Relaxed structures from a DFT study of these cases:
- P on Si's site with added H near the interface of Si3N4 on Si(001)
- P on Si's site near the interface of Si3N4 on Si(001)

They can include metastable forms and reference structures, such as a clean host or a free molecule. Learned potentials proposed many of the starting structures, and made any amorphous part.

A periodic cell (H19N72PSi162, charge +2), relaxed in r2SCAN:
254
Lattice="11.5491 0 0 0 11.5491 0 0.5542 0.4135 28.1478" pbc="T T T"
N 6.865 3.528 0.045
Si 6.561 8.949 0.019
N 11.412 5.03 0.098
N 6.566 10.638 0.126
H 0.085 6.01 0.226
N 4.032 3.933 0.464
N 4.157 0.228 0.57
Si 9.718 0.467 0.777
Si 9.924 4.565 0.964
Si 9.716 8.476 0.956
Si 2.475 3.454 1.132
Si 5.63 3.796 1.208
Si 2.55 11.517 1.224
Si 2.806 7.716 1.308
Si 5.643 11.409 1.4
Si 5.202 7.834 1.522
Si 9.968 2.378 2.197
Si 2.117 5.657 2.327
Si 9.768 6.399 2.364
Si 5.864 5.812 2.499
Si 9.624 10.216 2.467
Si 5.977 1.909 2.575
Si 2.16 9.63 2.556
Si 2.261 1.801 2.695
Si 5.696 9.671 2.915
Si 8.031 2.187 3.693
Si 7.865 6.035 3.74
Si 0.181 6.053 3.686
Si 0.091 9.884 3.738
Si 0.196 2.157 3.775
Si 3.946 5.772 3.883
Si 7.809 9.851 3.92
Si 4.128 1.928 4.056
Si 3.825 9.731 4.21
Si 0.183 4.113 5.103
Si 7.924 4.084 5.112
Si 0.165 7.936 5.113
Si 0.158 0.218 5.164
Si 7.828 0.282 5.174
Si 7.795 7.885 5.196
Si 4.043 3.928 5.293
Si 3.92 7.704 5.317
Si 3.97 0.111 5.492
Si 9.775 0.251 6.529
Si 9.831 4.066 6.507
Si 9.783 7.796 6.481
Si 2.062 4.033 6.551
Si 6.015 4.035 6.551
Si 1.986 7.833 6.627
Si 5.904 7.827 6.592
Si 1.975 0.221 6.701
Si 5.982 0.204 6.675
Si 9.374 9.78 7.628
Si 9.796 2.166 7.925
Si 9.8 5.947 7.948
Si 5.935 9.762 7.933
Si 2.052 2.169 7.988
Si 5.971 2.157 7.977
Si 2.07 5.92 7.963
Si 5.964 5.927 7.957
Si 2.129 9.773 7.976
H 10.805 9.662 8.786
Si 4.014 2.164 9.302
Si 7.899 2.163 9.317
Si 11.695 2.153 9.329
Si 7.879 5.94 9.313
Si 11.725 5.934 9.321
Si 4.018 5.952 9.294
Si 7.815 9.742 9.368
Si 4.045 9.778 9.353
P 0.48 9.741 9.598
Si 4.045 0.203 10.609
Si 7.897 0.202 10.6
Si 0.215 0.223 10.707
Si 4.008 4.072 10.694
Si 7.881 4.068 10.727
Si 4.049 7.831 10.715
Si 7.886 7.801 10.74
Si 11.72 4.063 10.76
Si 0.252 7.753 10.835
Si 5.971 0.225 11.943
Si 2.165 0.206 12.01
Si 9.797 11.642 11.975
Si 2.124 4.08 12.109
Si 5.921 4.087 12.057
Si 9.801 4.07 12.097
Si 5.945 7.827 12.123
Si 9.807 7.802 12.119
Si 2.195 7.819 12.186
Si 5.899 2.13 13.328
Si 9.829 2.053 13.262
Si 5.994 9.87 13.291
Si 2.165 2.117 13.384
Si 9.811 9.755 13.386
Si 2.096 9.853 13.371
Si 2.166 5.909 13.641
Si 5.899 5.908 13.577
Si 9.825 5.915 13.599
Si 7.874 2.011 14.53
Si 11.739 2.017 14.605
Si 4.074 10.022 14.599
Si 7.872 9.732 14.698
Si 11.723 9.776 14.739
Si 4.049 2.197 14.813
Si 7.831 5.845 14.928
Si 11.777 5.925 15.006
Si 4.053 5.92 15.147
Si 7.867 11.718 15.932
Si 4.139 8.218 15.994
Si 11.652 11.726 16.038
Si 4.03 0.281 16.145
Si 7.891 3.736 16.076
Si 11.731 3.787 16.104
Si 7.787 7.859 16.162
Si 11.853 7.975 16.265
Si 4.016 3.805 16.6
H 9.625 9.787 17.12
Si 9.693 0.678 17.299
Si 9.813 3.151 17.292
Si 9.754 8.302 17.322
Si 2.375 8.682 17.412
Si 6.048 11.699 17.4
Si 2.005 11.788 17.414
Si 5.926 8.527 17.484
Si 6.195 3.213 17.651
Si 1.823 3.306 17.744
N 6.099 10.131 18.187
N 2.118 10.247 18.265
N 6.305 1.549 18.455
N 1.639 1.641 18.485
N 2.783 7.431 18.551
N 5.67 7.371 18.749
H 6.404 6.672 18.831
N 9.822 3.999 18.87
N 6.669 4.335 18.94
N 1.352 4.527 18.938
H 11.598 7.176 18.901
H 6.818 10.097 18.921
N 4.034 5.095 19.431
Si 4.192 6.829 19.416
N 11.138 9.89 19.444
Si 9.934 11.154 19.419
Si 1.365 7.328 19.547
Si 9.829 8.715 19.628
Si 8.244 4.068 19.673
Si 11.347 4.251 19.762
Si 1.251 10.148 19.803
Si 0.793 1.368 20.06
N 8.754 10.078 20.129
N 10.678 0.875 20.23
Si 6.437 1.683 20.222
Si 5.386 4.298 20.188
Si 2.487 4.889 20.267
H 10.057 1.654 20.419
N 7.843 2.619 20.612
N 1.644 8.729 20.552
N 5.121 2.7 20.692
N 0.521 2.929 20.658
N 1.761 6.328 20.821
N 1.6 11.534 20.812
H 4.012 10.25 20.872
N 9.304 7.759 20.989
N 8.408 5.048 21.085
H 6.126 8.641 21.062
N 4.171 7.17 21.187
N 10.966 5.069 21.269
N 6.006 0.558 21.504
Si 2.594 7.723 21.535
H 6.535 5.791 21.604
Si 8.353 9.212 21.607
N 5.798 5.099 21.664
Si 9.609 6.149 21.684
N 6.629 9.212 21.74
N 3.109 4.369 21.813
N 3.999 10.392 21.884
Si 11.26 3.488 22.046
Si 8.311 3.589 21.994
Si 4.896 1.793 22.15
Si 4.302 5.7 22.214
Si 2.666 11.471 22.233
Si 5.71 10.568 22.29
N 3.182 1.573 22.36
N 9.796 2.777 22.381
H 11.603 8.771 22.494
Si 2.516 3.104 22.834
H 11.032 11.571 22.797
N 11.316 7.971 23.047
N 2.422 8.077 23.119
N 0.831 3.038 23.216
N 8.972 9.536 23.235
N 9.3 6.413 23.419
N 7.999 3.806 23.707
N 5.45 2.033 23.811
Si 9.827 8.08 23.829
N 2.109 10.837 23.809
N 10.9 11.523 23.807
N 8.23 0.941 23.855
Si 9.113 2.411 23.902
N 4.228 5.944 23.917
Si 1.113 7.427 23.931
N 6.059 10.821 24.001
N 1.365 5.784 24.083
H 4.444 7.92 24.244
Si 9.237 11.079 24.174
Si 2.678 9.245 24.319
Si 6.595 0.88 24.436
N 3.089 3.526 24.375
H 0.599 5.268 24.502
Si 8.396 5.324 24.475
Si 2.831 5.201 24.739
N 4.309 8.819 24.698
Si 11.988 2.741 24.837
Si 0.807 11.537 24.767
N 7.05 6.301 24.888
Si 5.503 5.636 25.017
N 10.281 2.506 25.076
Si 4.475 2.795 25.062
N 1.414 8.427 25.329
Si 5.563 9.77 25.282
N 1.296 1.483 25.532
N 10.106 8.391 25.556
N 5.248 4.135 25.793
N 11.948 4.085 25.898
N 8.822 10.838 25.857
N 9.113 4.883 26.015
N 11.894 10.71 26.141
N 6.582 1.005 26.185
Si 10.309 3.723 26.247
N 3.929 1.732 26.312
N 6.991 8.839 26.286
Si 11.671 9.031 26.255
Si 8.83 9.224 26.348
Si 6.773 7.072 26.443
N 2.817 5.335 26.484
N 4.762 10.574 26.53
N 5.198 6.516 26.574
Si 2.309 1.717 26.929
Si 5.04 0.634 26.99
H 4.026 10.043 26.974
Si 8.006 11.938 27.022
Si 1.418 4.577 27.15
Si 4.444 5.06 27.063
H 10.27 3.27 27.637
Si 8.579 5.083 27.677
N 7.784 6.581 27.703
Si 12.004 11.073 27.813
N 9.029 1.337 27.9
N 2.053 3.18 27.937
H 2.972 8.313 28.028
N 11.61 9.249 28.03
N 2.038 11.884 27.992
H 7.757 2.972 28.129
H 8.392 7.309 28.068
N 8.845 8.999 28.061

A periodic cell (H19N72PSi162, charge +2), relaxed in r2SCAN:
254
Lattice="11.5491 0 0 0 11.5491 0 0.5542 0.4135 28.1478" pbc="T T T"
N 6.869 3.526 0.044
Si 6.565 8.948 0.026
N 11.412 5.025 0.1
N 6.567 10.637 0.126
H 0.088 6.003 0.237
N 4.041 3.934 0.47
N 4.161 0.224 0.573
Si 9.72 0.461 0.782
Si 9.924 4.559 0.967
Si 9.719 8.473 0.96
Si 2.483 3.453 1.136
Si 5.641 3.796 1.217
Si 2.553 11.515 1.226
Si 2.812 7.717 1.31
Si 5.649 11.409 1.405
Si 5.209 7.833 1.531
Si 9.965 2.37 2.203
Si 2.119 5.656 2.325
Si 9.765 6.394 2.363
Si 5.879 5.814 2.507
Si 9.627 10.211 2.473
Si 5.989 1.907 2.58
Si 2.16 9.629 2.558
Si 2.265 1.799 2.697
Si 5.711 9.671 2.922
Si 8.04 2.158 3.716
Si 0.178 6.053 3.678
Si 0.094 9.88 3.745
Si 0.197 2.151 3.77
Si 7.874 6.054 3.763
Si 3.95 5.771 3.876
Si 7.822 9.844 3.938
Si 4.135 1.922 4.053
Si 3.83 9.729 4.205
Si 0.177 4.111 5.089
Si 7.921 4.079 5.1
Si 0.161 7.924 5.115
Si 0.161 0.223 5.165
Si 7.885 0.259 5.216
Si 7.848 7.893 5.237
Si 4.039 3.925 5.286
Si 3.93 7.702 5.308
Si 3.988 0.106 5.49
Si 2.054 4.035 6.539
Si 6.012 4.039 6.541
Si 9.822 4.067 6.491
Si 9.82 7.846 6.542
Si 9.817 0.188 6.582
Si 1.992 7.836 6.604
Si 5.915 7.819 6.575
Si 1.985 0.212 6.681
Si 6.002 0.185 6.669
Si 9.809 2.159 7.887
Si 2.058 5.925 7.946
Si 9.802 5.943 7.927
Si 5.936 9.741 7.927
Si 9.804 9.77 7.93
Si 2.036 2.165 7.966
Si 5.951 2.152 7.956
Si 5.961 5.929 7.953
Si 2.047 9.768 7.959
Si 3.993 2.167 9.286
Si 7.905 2.22 9.276
Si 11.678 2.169 9.314
Si 11.71 5.929 9.305
Si 4.005 5.954 9.277
Si 7.883 5.954 9.305
Si 7.858 9.689 9.302
P 11.704 9.732 9.335
Si 3.999 9.764 9.312
Si 7.573 0.202 10.38
Si 3.96 0.19 10.568
Si 11.739 0.164 10.569
Si 3.991 4.075 10.677
Si 7.869 4.088 10.73
Si 11.72 4.068 10.748
Si 4.013 7.836 10.694
Si 11.732 7.81 10.733
Si 7.856 7.812 10.752
H 8.637 11.505 11.535
Si 5.843 0.226 11.94
Si 2.091 0.187 11.966
Si 5.901 4.096 12.045
Si 2.113 4.083 12.098
Si 9.801 4.086 12.081
Si 2.127 7.841 12.119
Si 5.905 7.823 12.108
Si 9.796 7.792 12.095
Si 10.069 11.648 12.18
Si 2.14 2.106 13.348
Si 5.876 2.141 13.312
Si 9.83 2.111 13.312
Si 2.085 9.847 13.348
Si 5.985 9.863 13.275
Si 9.841 9.691 13.444
Si 2.135 5.932 13.603
Si 5.877 5.914 13.57
Si 9.814 5.921 13.595
Si 7.846 2.002 14.529
Si 11.754 2.028 14.629
Si 4.062 10.023 14.585
Si 7.862 9.74 14.694
Si 4.024 2.191 14.796
Si 11.756 9.758 14.775
Si 7.814 5.847 14.917
Si 11.769 5.927 14.998
Si 4.024 5.929 15.124
Si 7.86 11.718 15.935
Si 4.125 8.22 15.984
Si 11.648 11.725 16.046
Si 4.019 0.281 16.134
Si 7.879 3.738 16.069
Si 11.733 3.801 16.116
Si 7.778 7.86 16.155
Si 11.857 7.957 16.288
Si 4 3.809 16.581
H 9.625 9.785 17.109
Si 9.687 0.68 17.301
Si 9.807 3.155 17.288
Si 9.747 8.3 17.321
Si 2.374 8.682 17.42
Si 6.035 11.701 17.397
Si 2.003 11.79 17.418
Si 5.915 8.527 17.477
Si 6.185 3.215 17.647
Si 1.823 3.311 17.749
N 6.084 10.131 18.18
N 2.117 10.248 18.266
N 6.293 1.55 18.45
N 1.641 1.644 18.486
N 2.784 7.432 18.556
N 5.666 7.371 18.741
H 6.401 6.673 18.824
N 9.817 4 18.866
N 6.663 4.334 18.937
N 1.351 4.53 18.942
H 11.596 7.174 18.907
H 6.797 10.097 18.92
N 4.031 5.095 19.431
Si 4.192 6.828 19.419
N 11.136 9.89 19.439
Si 9.932 11.154 19.421
Si 1.365 7.328 19.552
Si 9.825 8.716 19.628
Si 8.239 4.067 19.672
Si 11.344 4.251 19.762
Si 1.248 10.149 19.806
Si 0.793 1.369 20.062
N 8.752 10.079 20.13
N 10.678 0.877 20.224
Si 6.432 1.682 20.222
Si 5.383 4.298 20.189
Si 2.486 4.89 20.273
H 10.057 1.653 20.426
N 7.841 2.617 20.607
N 1.643 8.73 20.554
N 5.118 2.7 20.692
N 0.519 2.929 20.657
N 1.762 6.329 20.826
N 1.598 11.535 20.813
H 4.015 10.26 20.869
N 9.301 7.758 20.986
N 8.406 5.047 21.083
H 6.123 8.636 21.068
N 4.173 7.17 21.187
N 10.964 5.069 21.267
N 6.005 0.556 21.502
Si 2.596 7.727 21.538
H 6.537 5.788 21.604
Si 8.352 9.211 21.61
N 5.797 5.099 21.663
Si 9.607 6.149 21.685
N 6.628 9.212 21.74
N 3.111 4.369 21.815
N 3.998 10.393 21.882
Si 11.261 3.488 22.047
Si 8.312 3.587 21.993
Si 4.896 1.792 22.153
Si 4.303 5.7 22.218
Si 2.667 11.471 22.237
Si 5.71 10.567 22.293
N 3.182 1.573 22.36
N 9.796 2.773 22.377
H 11.606 8.774 22.504
Si 2.518 3.104 22.838
H 11.036 11.567 22.799
N 11.318 7.968 23.047
N 2.424 8.077 23.121
N 0.833 3.038 23.216
N 8.975 9.534 23.234
N 9.3 6.412 23.418
N 8.002 3.805 23.704
N 5.452 2.032 23.811
Si 9.829 8.079 23.832
N 2.11 10.836 23.81
N 10.902 11.52 23.808
N 8.232 0.939 23.853
Si 9.115 2.409 23.901
N 4.23 5.943 23.92
Si 1.114 7.425 23.934
N 6.061 10.82 24.002
N 1.368 5.783 24.086
H 4.447 7.919 24.245
Si 9.239 11.078 24.176
Si 2.679 9.244 24.323
Si 6.598 0.879 24.439
N 3.091 3.525 24.378
H 0.603 5.268 24.513
Si 8.398 5.322 24.477
Si 2.834 5.2 24.745
N 4.312 8.819 24.697
Si 11.992 2.741 24.839
Si 0.808 11.536 24.771
N 7.052 6.299 24.887
Si 5.505 5.635 25.021
N 10.285 2.507 25.072
Si 4.478 2.793 25.067
N 1.415 8.427 25.331
Si 5.566 9.768 25.286
N 1.3 1.482 25.533
N 10.107 8.39 25.556
N 5.25 4.134 25.795
N 11.952 4.083 25.9
N 8.822 10.836 25.856
N 9.116 4.88 26.013
N 11.896 10.709 26.144
N 6.585 1.004 26.186
Si 10.312 3.721 26.248
N 3.933 1.729 26.314
N 6.993 8.838 26.286
Si 11.673 9.031 26.26
Si 6.777 7.072 26.444
Si 8.831 9.223 26.35
N 2.821 5.334 26.488
N 4.763 10.573 26.529
N 5.201 6.516 26.575
Si 2.314 1.714 26.933
Si 5.045 0.631 26.994
H 4.033 10.039 26.981
Si 8.009 11.937 27.025
Si 4.449 5.059 27.07
Si 1.422 4.574 27.155
H 10.272 3.262 27.636
Si 8.584 5.081 27.677
N 7.791 6.58 27.7
Si 12.006 11.072 27.818
N 9.035 1.333 27.899
N 2.06 3.178 27.939
H 2.98 8.316 28.03
N 11.612 9.246 28.032
N 2.042 11.881 27.992
H 7.761 2.971 28.129
H 8.396 7.309 28.069
N 8.848 8.999 28.063

A periodic cell (H19N72PSi162, charge +1, net moment 1 μB), relaxed in r2SCAN:
254
Lattice="11.5491 0 0 0 11.5491 0 0.5542 0.4135 28.1478" pbc="T T T"
N 6.873 3.534 0.03
Si 6.569 8.95 0.03
N 11.414 5.03 0.097
N 6.569 10.638 0.118
H 0.107 6.002 0.254
N 4.048 3.938 0.467
N 4.168 0.226 0.572
Si 9.724 0.463 0.785
Si 9.928 4.565 0.971
Si 9.724 8.474 0.964
Si 2.49 3.458 1.139
Si 5.651 3.801 1.212
Si 2.559 11.519 1.229
Si 2.825 7.724 1.318
Si 5.659 11.414 1.403
Si 5.22 7.837 1.537
Si 9.975 2.374 2.202
Si 2.135 5.664 2.334
Si 9.776 6.398 2.369
Si 5.894 5.818 2.508
Si 9.638 10.213 2.475
Si 6.011 1.912 2.564
Si 2.173 9.636 2.566
Si 2.278 1.803 2.698
Si 5.726 9.68 2.922
Si 8.051 2.164 3.717
Si 0.192 6.057 3.687
Si 0.207 2.155 3.769
Si 7.886 6.061 3.771
Si 0.106 9.887 3.751
Si 3.971 5.779 3.884
Si 7.834 9.853 3.945
Si 4.165 1.923 4.035
Si 3.849 9.737 4.209
Si 0.193 4.111 5.093
Si 7.937 4.083 5.105
Si 0.178 7.931 5.121
Si 0.173 0.232 5.169
Si 7.901 0.269 5.222
Si 7.861 7.902 5.245
Si 4.073 3.917 5.272
Si 3.956 7.713 5.318
Si 4.02 0.121 5.483
Si 2.092 4.013 6.515
Si 9.837 4.065 6.499
Si 9.834 7.864 6.547
Si 9.83 0.2 6.591
Si 6.031 4.034 6.55
Si 2.013 7.844 6.608
Si 5.938 7.84 6.6
Si 2.017 0.232 6.66
Si 6.022 0.193 6.681
Si 9.809 2.166 7.91
Si 2.096 5.902 7.905
Si 9.805 5.953 7.922
Si 2.087 9.795 7.94
Si 9.805 9.784 7.942
Si 2.052 2.167 7.973
Si 5.98 2.154 7.973
Si 5.976 5.931 7.954
Si 5.981 9.761 7.964
Si 0.198 5.885 9.242
Si 4.013 2.163 9.289
Si 7.908 2.157 9.312
Si 11.691 2.168 9.327
Si 7.891 5.942 9.313
Si 4.016 5.955 9.279
P 0.206 9.802 9.283
Si 4.023 9.78 9.316
Si 7.891 9.744 9.361
Si 0.644 7.847 10.396
Si 4.024 0.195 10.588
Si 7.878 0.193 10.601
Si 11.711 0.184 10.619
Si 3.998 4.074 10.678
Si 7.871 4.065 10.719
Si 4.035 7.845 10.693
Si 7.813 7.812 10.735
Si 11.712 4.08 10.754
H 10.795 7.745 11.367
Si 2.11 0.196 11.945
Si 5.943 0.223 11.929
Si 5.906 4.084 12.048
Si 9.783 11.65 11.953
Si 2.11 4.084 12.094
Si 9.784 4.075 12.092
Si 5.903 7.823 12.113
Si 2.192 7.857 12.142
Si 9.522 7.777 12.311
Si 2.131 2.103 13.345
Si 5.876 2.126 13.316
Si 9.814 2.051 13.254
Si 2.061 9.87 13.343
Si 5.965 9.87 13.281
Si 9.764 9.792 13.41
Si 2.112 5.93 13.602
Si 5.862 5.905 13.569
Si 9.75 5.866 13.664
Si 7.852 2.008 14.521
Si 11.722 2.018 14.595
Si 4.038 10.025 14.581
Si 7.827 9.749 14.713
Si 11.699 9.771 14.728
Si 4.016 2.189 14.788
Si 7.763 5.819 14.967
Si 11.745 5.926 15.002
Si 4.003 5.927 15.119
Si 7.831 11.73 15.944
Si 4.11 8.221 15.979
Si 11.631 11.724 16.027
Si 4.001 0.282 16.132
Si 7.853 3.713 16.09
Si 11.712 3.786 16.099
Si 7.759 7.86 16.162
Si 11.83 7.976 16.26
Si 3.985 3.802 16.574
H 9.6 9.787 17.122
Si 9.674 0.677 17.295
Si 9.793 3.148 17.289
Si 9.73 8.301 17.318
Si 2.353 8.681 17.406
Si 6.012 11.702 17.404
Si 1.982 11.787 17.406
Si 5.897 8.529 17.475
Si 6.163 3.204 17.654
Si 1.804 3.308 17.736
N 6.06 10.132 18.188
N 2.103 10.247 18.262
N 6.266 1.546 18.467
N 1.622 1.64 18.481
N 2.764 7.432 18.55
N 5.65 7.37 18.741
H 6.376 6.662 18.803
N 9.807 3.996 18.87
N 6.65 4.331 18.941
N 1.338 4.528 18.937
H 11.58 7.179 18.906
H 6.784 10.096 18.917
N 4.019 5.095 19.433
Si 4.175 6.829 19.412
N 11.127 9.891 19.443
Si 9.923 11.156 19.415
Si 1.35 7.33 19.548
Si 9.817 8.716 19.622
Si 8.228 4.065 19.67
Si 11.333 4.249 19.759
Si 1.24 10.149 19.8
Si 0.783 1.368 20.057
N 8.743 10.079 20.128
N 10.669 0.873 20.232
Si 6.42 1.684 20.226
Si 5.372 4.301 20.191
Si 2.473 4.89 20.268
H 10.048 1.652 20.424
N 7.832 2.616 20.611
N 1.631 8.732 20.553
N 5.111 2.706 20.705
N 0.512 2.928 20.657
N 1.748 6.33 20.822
N 1.592 11.536 20.811
H 4.01 10.255 20.87
N 9.296 7.759 20.986
N 8.397 5.047 21.082
H 6.123 8.648 21.057
N 4.159 7.173 21.183
N 10.956 5.068 21.267
N 5.997 0.559 21.508
Si 2.583 7.726 21.534
H 6.523 5.799 21.6
Si 8.348 9.213 21.606
N 5.788 5.106 21.664
Si 9.599 6.149 21.681
N 6.623 9.213 21.742
N 3.098 4.374 21.814
N 3.993 10.393 21.882
Si 11.256 3.489 22.046
Si 8.306 3.587 21.992
Si 4.89 1.794 22.159
Si 4.291 5.705 22.215
Si 2.66 11.472 22.232
Si 5.704 10.569 22.294
N 3.176 1.574 22.364
N 9.791 2.775 22.377
H 11.603 8.77 22.494
Si 2.512 3.107 22.838
H 11.035 11.569 22.797
N 11.316 7.971 23.048
N 2.42 8.077 23.119
N 0.828 3.042 23.217
N 8.972 9.537 23.232
N 9.296 6.415 23.415
N 7.998 3.806 23.705
N 5.449 2.034 23.815
Si 9.826 8.081 23.829
N 2.106 10.837 23.808
N 10.901 11.523 23.808
N 8.23 0.942 23.853
Si 9.113 2.412 23.901
N 4.225 5.947 23.918
Si 1.111 7.428 23.935
N 6.059 10.822 24.002
N 1.363 5.785 24.09
H 4.445 7.921 24.243
Si 9.237 11.08 24.174
Si 2.677 9.246 24.32
Si 6.596 0.881 24.439
N 3.089 3.528 24.377
H 0.6 5.271 24.519
Si 8.396 5.325 24.474
Si 2.831 5.202 24.746
N 4.311 8.821 24.694
Si 11.991 2.742 24.84
Si 0.807 11.538 24.771
N 7.049 6.301 24.884
Si 5.502 5.64 25.017
N 10.283 2.51 25.071
Si 4.475 2.796 25.068
N 1.415 8.43 25.33
Si 5.566 9.77 25.286
N 1.301 1.484 25.532
N 10.107 8.393 25.554
N 5.248 4.138 25.792
N 11.953 4.082 25.904
N 8.822 10.837 25.852
N 9.12 4.888 26.008
N 11.896 10.712 26.144
N 6.587 1.008 26.185
Si 10.311 3.724 26.247
N 3.934 1.731 26.314
N 6.993 8.84 26.282
Si 11.673 9.033 26.26
Si 8.832 9.225 26.35
Si 6.776 7.075 26.441
N 2.821 5.337 26.488
N 4.761 10.577 26.525
N 5.2 6.52 26.57
Si 2.315 1.716 26.935
Si 5.047 0.634 26.995
H 4.039 10.041 26.988
Si 8.012 11.938 27.023
Si 4.45 5.064 27.069
Si 1.424 4.575 27.158
H 10.26 3.264 27.633
Si 8.591 5.088 27.674
N 7.795 6.585 27.692
Si 12.009 11.075 27.819
N 9.042 1.332 27.895
N 2.065 3.181 27.939
H 2.994 8.323 28.037
N 11.615 9.247 28.03
N 2.047 11.882 27.992
H 7.764 2.979 28.118
H 8.394 7.315 28.068
N 8.853 9.001 28.061
